DFT results

Calculations on cubic RuRhCdSn (F$\bar{4}$3m, No. 216) (in the unit cell of RuRhZnSn) with PBEsol (remark: without LO-TO splitting) yield a highest zone-center phonon of 237 cm⁻¹.

With PBEsol, we obtain for trigonal RbSnInBr$_6$ (P312, No. 149) an elastic constant C44 of 4.95 GPa, a highest zone-centre vibration of the computed cell of 177.6 cm⁻¹, a Poisson's ratio (Hill average) of 0.368, a longitudinal speed of sound in a polycrystal of 1.986 km/s, a transverse speed of sound in a polycrystal of 0.907 km/s and an elastic Debye temperature of 90.28 K.

Calculations on SrCuGe (P63/mmc) (-0.8% biaxial strain in the (11-20) plane) with HSE06 yield a density of states within about 0.2 eV of the Fermi level of 0.486 states/eV per atom, an energy relative to the unstrained cell of 0.654 meV/atom and a mean in-plane stress, positive in tension of -0.636 GPa.

Calculations on ReB2-type ruthenium diboride (P6$_3$/mmc, No. 194) with PBEsol yield a density of states within about 0.2 eV of the Fermi level of 0.352 states/eV per atom, a Drude plasma energy (mean over directions) of 3.582 eV, a Drude plasma energy (in the basal plane) of 2.084 eV, a Drude plasma energy (along c) of 5.460 eV, a resistivity times mean free path, ρλ (mean over directions) of 15.29 10⁻¹⁶ Ω m² and a resistivity times mean free path, ρλ (in the basal plane) of 31.14 10⁻¹⁶ Ω m².

Calculations on rhombohedral La$_4$Mg$_3$Ga (R$\bar{3}$m, No. 166) (+3% [1$\bar{1}$00] uniaxial strain) with PBEsol yield a density of states within about 0.2 eV of the Fermi level of 1.042 states/eV per atom, an energy relative to the unstrained cell of 4.526 meV/atom and a uniaxial stress, positive in tension of 1.597 GPa.

Calculations on Ni4PtAl5 (P4/mmm) with LDA yield a density of states within about 0.2 eV of the Fermi level of 0.398 states/eV per atom.

Calculations on trigonal In$_2$AlN$_3$ (P3m1, No. 156) (-1% [0001] uniaxial strain) with PBEsol on HSE06 bands + SOC yield an electron mobility at 300 K (mean over directions) of 1753 cm²/(V s), an electron mobility at 300 K (along the stress) of 1833 cm²/(V s), an electron mobility at 300 K (across the stress, on average) of 1713 cm²/(V s), a hole mobility at 300 K (mean over directions) of 59.82 cm²/(V s), a hole mobility at 300 K (along the stress) of 17.19 cm²/(V s) and a hole mobility at 300 K (across the stress, on average) of 81.13 cm²/(V s).

With r2SCAN, we obtain for hexagonal Ti$_2$CuAg$_3$ (P$\bar{6}$m2, No. 187) a density of 8.369 g/cm³, a mean distance to the nearest neighbour of 2.604 Å, a lattice constant a of 4.558 Å, a lattice constant c of 5.326 Å, a mean distance from Cu to its 11 nearest neighbours of 2.797 Å and a mean distance from Ag to its 11 nearest neighbours of 2.815 Å.

Calculations on RuAl2 (I4/mmm) (-1.5% uniaxial strain along [110]) with HSEsol yield an energy relative to the unstrained cell of 3.483 meV/atom and a uniaxial stress, positive in tension of -5.312 GPa.

Calculations on La2PtCuN (P4/mmm) with optB86b-vdW yield a volume of 19.9 Å³ per atom.

Calculations on monoclinic Rh$_3$NiGa$_2$ (P2/m, No. 10) (in the unit cell of Rh$_3$PtGa$_2$) with r2SCAN yield a mean distance to the nearest neighbour of 2.604 Å and a mean distance from the Ni site to its 12 nearest neighbours of 2.712 Å.

Calculations on trigonal Zr$_5$MoN$_6$ (P$\bar{3}$m1, No. 164) with r²SCAN+rVV10 yield a volume of 11.6 Å³ per atom.

With r2SCAN, we obtain for Cd3ZnSTe3 (R3m) (+3% biaxial strain in the (11-20) plane) a theoretical smallest direct gap of 0.432 eV.

With r2SCAN, we obtain for monoclinic CaZrHf$_2$O$_7$ (C2, No. 5) ((001) in-plane biaxial strain of +2%) (remark: without LO-TO splitting) a highest zone-center phonon of 824 cm⁻¹.

With r2SCAN, we obtain for hexagonal RuPd$_5$ (P$\bar{6}$2m, No. 189) a lattice constant a of 4.747 Å, a lattice constant c of 4.514 Å, a density of 11.94 g/cm³, a mean distance to the nearest neighbour of 2.713 Å, a shortest distance from Pd to its first shell of neighbours of 2.687 Å and a longest distance from Pd to its first shell of neighbours of 2.768 Å.

With optB88-vdW, we obtain for Pt5Au (P4/mmm) (-2.4% biaxial strain in the (001) plane) a volume of 15.9 Å³ per atom.

Calculations on monoclinic CdSbO$_2$F (P2$_1$/m, No. 11) with DD-r²SCANH+SOC yield a theoretical band gap of 4.08 eV.

With OFR2, we obtain for cubic TiIr$_7$ (Fm$\bar{3}$m, No. 225) ((001) in-plane biaxial strain of -2%) a volume of 13.8 Å³ per atom.

Calculations on rhombohedral ordered Mg$_{0.5}$Zn$_{0.5}$PbTe$_2$ (R3m, No. 160) with HSE06 yield a theoretical smallest direct gap of 1.591 eV and a hole mass (harmonic mean over directions) of 0.576 m_e.

Calculations on Cs2PbBr6 (Fm-3m) with PBEsol yield a formation energy of -1.27 eV per atom.

Calculations on monoclinic K$_2$HfF$_4$BrCl (Cm, No. 8) with N12-SX yield a theoretical band gap of 6.76 eV.

Calculations on tetragonal MoCo$_2$Al$_3$ (P4/mmm, No. 123) with PBEsol yield a bulk modulus of 188 GPa.

Calculations on rhombohedral MgGa$_2$TiO$_6$ (R3, No. 146) (in the unit cell of MgAl$_2$TiO$_6$) with MACE-MPA-0 (machine-learned potential) yield a lowest optical phonon at the zone centre (negative if imaginary) of 167.9 cm⁻¹.

With r2SCAN, we obtain for orthorhombic SiSO (I2$_1$2$_1$2$_1$, No. 24) a mean distance from O to its 2 nearest neighbours of 1.634 Å.